Computed values

Sb-substituted Si dangling bond back-bonded to two C and one N near the interface between nitrided SiO₂ and 4H-SiC(112̄0), 0.7 Å into the 4H-SiC from interface 2
functional: HSE06
remark: one site in one model; this method missed its lab check
isotropic 121Sb hyperfine parameter at the most spin-polarized atom in charge state -1: -173.4 MHz